Computed values

Calculations on a free-standing 2D crystal of WTaS2Se2 with DFT-r2SCAN (remark: doubtful) yield an E_vac − E_F of 5.85 eV.
With DFT-PBE, we obtain for a free-standing 2D crystal of AlCuPBr (remark: doubtful) an E_vac − E_F of 4.45 eV.